Computed values

| crystal | space group | case | functional | result |
|---|---|---|---|---|
| tetragonal CdP2 | - | (103) slab, outermost layer P, subsurface Cd | DFT (r2SCAN) | surface energy per unit area 0.7 J/m² |
| Ti3Ni4Sb4 | I-42m | (101) slab, outermost layer a half layer of Sb, subsurface Ni, from the bulk band edges | DFT (r2SCAN) | ionization potential (IP) 4.7 eV |